Simulation summary

At the DFT-r2SCAN level, GaNdN₂ in I4̄2d shows a bulk modulus B of 136 GPa.